Task: estimate the PET-OMAD-S+D3(BJ) (machine-learned potential) result for In<sub>2</sub>Ga<sub>4</sub>NP<sub>4</sub>As (space group P1).
Answer: lowest optical phonon at the zone centre (negative if imaginary) 57.46 cm⁻¹

Q: What does DFT-r2SCAN give for MgNb<sub>2</sub>S<sub>6</sub> (space group C2/m) (on the lattice of MgV2S6)?
A: The lowest optical phonon at the zone centre (negative if imaginary) is 46.35 cm⁻¹, the mean electronic relative permittivity is 7.998 and the long-wavelength refractive index (mean over directions) is 2.828.